Calculated properties

[r2SCAN+rVV10] KCaSb [P4/nmm, #129]: formation energy = -1.0 eV/atom